DFT results

Compound & Symmetry & Case & Functional & Remark & VBM depth below vacuum [eV] \\
\hline
Pt$_3$Se$_4$Te$_2$ & - & ultrathin sheet & MS2 & doubtful & 5.11 \\
rhombohedral Ga$_3$B$_2$NP$_4$ & R3m, no. 160 & (11$\bar{2}$0) face, film thickness 5.2 Å & DFT-r2SCAN & - & 5.41 \\
monoclinic Pb$_2$Cd$_2$S$_3$Te & Cm, no. 8 & (010) face, film thickness 6.1 Å & HSEsol+SOC & - & 5.51 \\
monoclinic Hf$_3$Zr$_2$S$_9$Te & Cm, no. 8 & ultrathin sheet, layer count 1 & rev-vdW-DF2 & doubtful & 5.53 \\